{"compound": "Sc8C3Se3O", "space_group": "R-3m", "system": "neutral Sc interstitial, 30-atom cell, from the pure elements", "method": "LDA", "remark": "doubtful: it includes the strain energy of another functional's geometry", "formation energy [eV]": 1.7}
{"compound": "Na2CdSnS4", "space_group": "I-4, #82", "system": "(100) face, 16.1 Å thick", "method": "sX-LDA", "electron affinity [eV]": 4.2}
{"compound": "ordered TaW0.5Mo0.5N2", "space_group": "P3m1, #156", "system": "neutral Ta_Mo defect, supercell size: 32 atoms, reference: pure elements", "method": "r2SCAN+rVV10", "remark": "doubtful: it includes the strain energy of another functional's geometry", "formation energy [eV]": -1.4}
{"compound": "Cs2SbOF5", "space_group": "I4mm, #107", "system": "(100) face, 6.3 Å thick", "method": "PBEsol+D3(BJ)", "remark": "doubtful: it includes the strain energy of another functional's geometry", "surface energy [J/m2]": 0.2}
{"compound": "InGaNAs", "space_group": "Pmc21, #26", "system": "(110) face, 13.2 Å thick", "method": "r²SCAN", "surface energy [J/m2]": 0.7}
{"compound": "MnNi3", "space_group": "I4/mmm", "method": "BEEF-vdW", "remark": "not the ground state", "net magnetic moment [μB/atom]": 1.1, "observed": "MnNi3 (Cu3Au type (L1_2), Pm-3m): saturation moment per atom = 1.02 μB"}
{"compound": "Ba5InSi2", "space_group": "I4/mcm", "system": "neutral In vacancy, 32-atom cell, from the pure elements", "method": "PBEsol", "formation energy [eV]": 1.1}
{"compound": "VSbO5", "space_group": "C2/c, #15", "system": "neutral Cu_i defect, 28-atom supercell", "method": "r2SCAN+D3(BJ)-ATM", "calculated widest gap near the Fermi level [eV]": 0.497, "calculated gap between filled and empty levels [eV]": 0.000}